Calculated properties

- CdI2-type PtO2, (0001) face: r2SCAN+rVV10 E_surf 0.27 J m-2
- tetragonal Cu2CdGeTe4 (space group I-42m, #121), (001) face: r2SCAN+rVV10 (remark: may be polar) E_surf 0.90 J m-2
- orthorhombic Cu2SiS3 (space group Cmc21, #36), (100) face: r²SCAN E_surf 0.26 J m-2
- monoclinic Cu11In9 (space group P2/m, #10), (011) face: r²SCAN E_surf 1.08 J m-2
- monoclinic Cu2InGaTe2Se2 (space group C2, #5), (12-1) face: r2SCAN+rVV10 E_surf 0.52 J m-2
- tetragonal ZrNbN (space group P4/nmm, #129), (111) face: r²SCAN E_surf 2.30 J m-2
- monoclinic AuSi15C16 (space group Cm, #8), (001) face: r²SCAN E_surf 2.23 J m-2
- Ca23CrHf4O32 (space group P2/m), (010) surface: r²SCAN E_surf 0.82 J m-2
- In4As3S (space group I-42m), (112) surface: r2SCAN+rVV10 E_surf 0.58 J m-2
- monoclinic MgZn7O8 (space group Cm, #8), (010) face: r²SCAN E_surf 1.68 J m-2
- trigonal Pt2Au (space group P-3m1, #164), (0001) face: r²SCAN E_surf 1.32 J m-2
- tetragonal ScMnPt2 (space group P4/mmm, #123), (101) face: r²SCAN E_surf 1.78 J m-2
- Mg3Nb6O11 (space group P-3m1), (0001) surface: PBEsol E_surf 1.49 J m-2
- cubic ScW2 (space group Fd-3m, #227), (111) face: r²SCAN E_surf 2.60 J m-2
- LaPtGe (space group I41md), (112) surface: r²SCAN E_surf 1.01 J m-2
- SmNiP (space group P63/mmc), (10-13) surface, no spin: r²SCAN E_surf 1.53 J m-2